Calculated properties

LiAlB₄C₄ (P2₁/c) / HSE06 / computed lowest direct bandgap 2.23 eV
Cs2ZnSiS4 (C2) / r2SCAN / shear modulus 8 GPa / Young's modulus 20 GPa
Ni2Al3 (P-4c2) / r2SCAN / density ρ 4.96 g/cm3 / energy relative to the most stable decomposition products 258 meV per atom / cohesive energy of the solid 4.40 eV per atom / density of states at the Fermi level 0.28 per eV per atom; vs expt.: Ni2Al3 (P-3m1): density 4.9 g/cm³
Mg3Ag2 (I4/mmm), no spin / r2SCAN / formation enthalpy -0.17 eV per atom